{"compound": "Zr4CuP (001)", "space_group": "P4/mcc", "method": "r2SCAN", "specific surface energy [J/m^2]": 1.8}
{"compound": "HfZn3 (21-30)", "space_group": "P63/mmc", "method": "r2SCAN+rVV10", "specific surface energy [J/m^2]": 1.8}
{"compound": "Li3Ni4Ge2 (0001)", "space_group": "P-3m1", "method": "r2SCAN", "specific surface energy [J/m^2]": 0.7}
{"compound": "AcMg2Cu", "space_group": "Cmcm", "system": "(010) surface", "method": "r2SCAN", "specific surface energy [J/m^2]": 0.9}
{"compound": "Gd6TeO12", "space_group": "R-3", "system": "(21-31) surface", "method": "r2SCAN", "specific surface energy [J/m^2]": 1.1}
{"compound": "Zr3FeN", "space_group": "Cmcm", "system": "(130) surface", "method": "r2SCAN", "specific surface energy [J/m^2]": 1.8}
{"compound": "defect chalcopyrite HgIn2Te4 (110)", "method": "r2SCAN+rVV10", "remark": "may be polar", "specific surface energy [J/m^2]": 0.5}
{"compound": "La2CoIrO6", "space_group": "P21/c", "system": "(100) surface", "method": "r2SCAN", "specific surface energy [J/m^2]": 1.4}
{"compound": "InAs2Te", "space_group": "P4/mmm", "system": "(102) surface", "method": "r2SCAN+rVV10", "remark": "perhaps lowered by a distortion", "specific surface energy [J/m^2]": 0.2}
{"compound": "Fe5Al2B (112)", "space_group": "I4/mcm", "method": "r2SCAN", "specific surface energy [J/m^2]": 1.8}
{"compound": "Ca3Rh7B2 (10-14)", "space_group": "R-3m", "method": "r2SCAN", "specific surface energy [J/m^2]": 1.6}
{"compound": "BaZnSiO4 (11-20)", "space_group": "P63", "method": "r2SCAN+rVV10", "specific surface energy [J/m^2]": 1.2}
{"compound": "Sr5Al6 (0001)", "space_group": "P-6m2", "method": "r2SCAN", "specific surface energy [J/m^2]": 0.6}
{"compound": "ZrTiC", "space_group": "Imma", "system": "(101) surface", "method": "r2SCAN", "specific surface energy [J/m^2]": 2.4}
{"compound": "Sc3Pt2In3 (30-31)", "space_group": "P-62m", "method": "r2SCAN", "specific surface energy [J/m^2]": 1.4}
{"compound": "Cd11In (100)", "space_group": "Amm2", "method": "r2SCAN", "specific surface energy [J/m^2]": 0.3}
{"compound": "PbZrO4 (114)", "space_group": "I41/a", "method": "r2SCAN+rVV10", "specific surface energy [J/m^2]": 1.3}
{"compound": "LaNb2Ge2 (103)", "space_group": "I4/mmm", "method": "PBEsol", "specific surface energy [J/m^2]": 1.6}
{"compound": "BaTh3As4", "space_group": "P63/mmc", "system": "(10-13) surface", "method": "r2SCAN+rVV10", "specific surface energy [J/m^2]": 1.3}
{"compound": "CaGe3Se4", "space_group": "R3m", "system": "(11-20) surface", "method": "r2SCAN", "specific surface energy [J/m^2]": 0.3}
{"compound": "Cu2CdGeTe4", "space_group": "I-42m", "system": "(001) surface", "method": "r2SCAN+rVV10", "specific surface energy [J/m^2]": 0.5}
{"compound": "CsGaBr4 (210)", "space_group": "Pnma", "method": "r2SCAN", "specific surface energy [J/m^2]": 0.1}
{"compound": "Li2In5 (112)", "space_group": "C2/m", "method": "r2SCAN", "specific surface energy [J/m^2]": 0.4}
{"compound": "Ba3Cu4As4", "space_group": "C2/m", "system": "(601) surface", "method": "r2SCAN", "specific surface energy [J/m^2]": 0.6}